Computed values

| crystal | space group | method | magnetic anisotropy constant [MJ/m³] |
|---|---|---|---|
| HfVSe4 | C2/m | r²SCAN + SOC | 0.17 |